Formula & Symmetry & Theory & Result & experimental value \\
\hline
Ga$_{6}$Ni$_{2}$Zr$_{3}$ & Pmmn, no. 59 & DFT (r2SCAN) & energy of formation -0.58 eV/atom & - \\
BeLaN$_{3}$Th & P2$_{1}$/m, no. 11 & r2SCAN shifted to the HSE06 gap & calculated onset above band gap 0.66 eV; onset of direct absorption at 10 per μm 3.17 eV; direct absorption at 589 nm 2.5 per μm; efficiency of an ideal solar cell 0.5 μm thick by direct absorption 16.3 % & - \\
W2Ru3Ga & P4/mmm & DFT (r2SCAN) & nearest neighbours (Ru–Ga) 2.60 Å; nearest neighbours (W–Ru) 2.67 Å & - \\
ZrSe2 & R-3m & hybrid DFT (HSE06) & calculated band gap 0.89 eV & ZrSe2 (1T, P-3m1): band gap = 1.1 eV \\